At the MACE-MPA-0 (machine-learned potential) level, FeCd2Ag (No. 123) (biaxially strained by +3% in the (001) plane, cell otherwise fixed) (remark: without LO-TO splitting) shows a highest phonon wavenumber at q = 0 (without LO–TO splitting) of 162 cm^-1.